First-principles data

formula & case & theory & remark & result \\
\hline
the reaction CH2CH2CO* → CHCH2CO* + H* on Ir(100) & - & rev-vdW-DF2 & this method missed its lab check & transition-state energy relative to the adsorbed reactant 0.36 eV \\
B–F bond cleavage in adsorbed BF on Rh(100), leaving B* and F* & - & r2SCAN+rVV10//rev-vdW-DF2 & the same calculation in rev-vdW-DF2 missed its lab check & transition-state energy relative to the adsorbed reactant 1.66 eV \\
dissociation of adsorbed Co(CH₃N(CH₃)CH₂CHN(CH₃)CH₃)Cl₂ into adsorbed CoCl₂ and adsorbed CH₃N(CH₃)CH₂CHN(CH₃)CH₃ on Co/Si-terminated CoSi₂(110) & - & r2SCAN+rVV10//rev-vdW-DF2 & the same calculation in rev-vdW-DF2 missed its lab check; the barrier may be too low, as DFT didn't follow the whole path & transition-state energy relative to the adsorbed reactant 0.45 eV \\
reaction Si2Cl6* → 2 SiCl3* on Ni/Si-terminated NiSi(010) (axes b < a < c) & - & optB88-vdW//rev-vdW-DF2 & the same calculation in rev-vdW-DF2 missed its lab check; a lower path, on which other bonds change too, may exist; DFT didn't follow the whole path & transition-state energy relative to the adsorbed reactant 0.35 eV; transition-state energy referenced to the vapor-phase reactant -0.36 eV \\
N₂H₄* dissociation to NH₂NH* and H* on the Ru(101̄5) surface with 1.8 preadsorbed EtCp ligands per nm² & A = 1.69 nm² & rev-vdW-DF2 & this method missed its lab check on clean surfaces' barriers & transition-state energy relative to the adsorbed reactant 0.62 eV; reverse barrier referenced to the products adsorbed separately 1.61 eV \\
AlH₂(ads) → AlH(ads) + H(ads) on Al-terminated NiAl(100) & - & r2SCAN+rVV10//rev-vdW-DF2 & the same calculation in rev-vdW-DF2 missed its lab check & transition-state energy relative to the adsorbed reactant 0.37 eV \\
CH₃C(N)NC* → CH₂C(N)NC* + H* on Al/Ru-terminated RuAl(110) & - & optB88-vdW//rev-vdW-DF2 & the same calculation in rev-vdW-DF2 missed its lab check & transition-state energy relative to the adsorbed reactant 1.06 eV \\
surface reaction HfNCl_ads → HfCl_ads + N_ads on HfN(100) terminated by both Hf and N atoms & - & RPBE//rev-vdW-DF2 & - & transition-state energy relative to the adsorbed reactant 3.05 eV \\
the reaction CH3I* → CH3* + I* on Al-terminated Ni2Al3(10-11) & - & rev-vdW-DF2 & this method missed its lab check & transition-state energy relative to the adsorbed reactant 0.32 eV; transition-state energy referenced to the vapor-phase reactant -0.35 eV \\
the reaction BHI2* → BHI* + I* on Mo(111) & - & r2SCAN+rVV10//rev-vdW-DF2 & the same calculation in rev-vdW-DF2 missed its lab check; the saddle is mainly another motion than the bond's breaking; a reactant or product has no intact minimum; further bonds break past the saddle & transition-state energy relative to the adsorbed reactant 0.02 eV; transition-state energy referenced to the vapor-phase reactant -1.50 eV \\
SiH₂I₂* ⟶ SiH₂I* + I* on a 5.1 nm⁻² F-precovered, Si-terminated PtSi(011) surface (b < a < c) & A = 1.58 nm² & RPBE//rev-vdW-DF2 & it may split as it lands; the barrier may be too high, as the path starts above the reactants' lowest state; the surface itself rearranges; the layer rearranges into a higher form than its reference, and a lower one may exist; the reactant is unbound in this method, so this means little & transition-state energy relative to the adsorbed reactant 1.33 eV \\
surface reaction CH₃NH_ads → CH₃_ads + NH_ads over Pt(111) & - & RPBE//rev-vdW-DF2 & - & transition-state energy relative to the adsorbed reactant 1.91 eV \\